Simulation summary

Within DFT (PBEsol), the band of the O-H stretch of weakly hydrogen-bonded OH bonded to Si (2 modes per cell) at the reacting site before the step O-H* + SiMe3Cl → O-SiMe2Cl* + CH4 on SiO2(101) (α-cristobalite, 4.9 single silanols/nm²) (1.6 nm² cell) (remark: such values missed their lab check in r2SCAN+rVV10) is found to have a harmonic wavenumber (intensity-weighted mean) of 3491 cm-1.